{"compound": "Cd4BeSe5", "space_group": "I-4", "system": "point defect Al_{Be}", "method": "HSE06", "charge-state transition level (0/1+) referenced to the VBM [eV]": 1.95, "charge-state transition level (0/1+) under the CBM [eV]": 0.02}
{"compound": "SrBiO3", "space_group": "C2/c", "system": "O vacancy, site 8f at 0.18 0.03 0.37", "method": "r²SCAN with HSE06 band edges", "remark": "further charges may be stable", "charge-state transition level (2-/0) referenced to the VBM [eV]": 1.17, "charge-state transition level (2-/0) under the CBM [eV]": 0.22}